Calculated properties

r2SCAN gives Mg$_3$Pd$_{20}$Si$_6$ (space group F$\bar{4}$3m) a magnetization M of 0.0 μ_B/atom.

r2SCAN+rVV10 predicts that AcSe$_3$Y (space group Cmcm) has a magnetization M of 0.0 μ_B/atom.

r2SCAN gives Ag$_2$O$_2$Sr (space group I4$_1$/amd) a magnetization M of 0.0 μ_B/atom.

r2SCAN+rVV10 predicts that As$_8$Sb$_6$Te$_{21}$ (space group P31c) has a magnetization M of 0.0 μ_B/atom.

r2SCAN predicts that LuN$_3$W (space group Pbcn) has a magnetization M of 0.0 μ_B/atom.

r2SCAN+rVV10 predicts that MnPd$_{15}$Se$_{32}$ (space group P1) (remark: the magnetic order is undecided) has a magnetization M of 0.0 μ_B/atom.

r2SCAN gives AuMn$_2$Rh (space group P4/nmm) a magnetization M of 0.0 μ_B/atom.

r2SCAN predicts that Cu$_2$MoTe$_4$ (space group I$\bar{4}$3m) has a magnetization M of 0.0 μ_B/atom.

r2SCAN predicts that PdRu (space group R$\bar{3}$m) has a magnetization M of 0.0 μ_B/atom.

r2SCAN predicts that AlHf$_2$Os$_4$Sb (space group P4/mmm) has a magnetization M of 0.0 μ_B/atom.

r2SCAN predicts that O$_7$Si$_3$Tl$_2$ (space group P$\bar{4}$2$_1$m) has a magnetization M of 0.0 μ_B/atom.

LDA predicts that Cu7Se4 (space group P-43m) has a magnetization M of 0.0 μ_B/atom.

r2SCAN+rVV10 gives LiPd2ScTe2 (space group R-3m) a magnetization M of 0.0 μ_B/atom.

r2SCAN predicts that Ba2SrMoO6 (space group P21/c) has a magnetization M of 0.0 μ_B/atom.

r2SCAN+U+rVV10 predicts that Cu2WO4 (space group I-42d) has a magnetization M of 0.0 μ_B/atom.

HSE06 predicts that CaLaAl3O7 (space group P21) has a magnetization M of 0.0 μ_B/atom.

r2SCAN+rVV10 gives HgCd2Se3 (space group Cc) a magnetization M of 0.0 μ_B/atom.

r2SCAN+U+rVV10 predicts that TiV2O7 (space group C2/c) has a magnetization M of 0.0 μ_B/atom.

r2SCAN+rVV10 predicts that Sm$_2$(O$_2$)(SeO$_3$)$_2$·2H$_2$O (space group P2$_1$/c) (remark: 4f moments left out) has a magnetization M of 0.0 μ_B/atom.

r2SCAN gives beryllium phosphate (space group R3) a magnetization M of 0.0 μ_B/atom.

r2SCAN gives Cu2FeS3 (space group Imm2) a magnetization M of 0.0 μ_B/atom.

r2SCAN gives C$_6$Sb$_5$Zr$_8$ (space group P2/m) a magnetization M of 0.0 μ_B/atom.

r2SCANh predicts that B$_{16}$Cu$_{15}$HSSe$_{31}$ (space group P1) has a magnetization M of 0.0 μ_B/atom.

r2SCAN+rVV10 predicts that AgAuBeO$_4$ (space group Cmme) has a magnetization M of 0.0 μ_B/atom.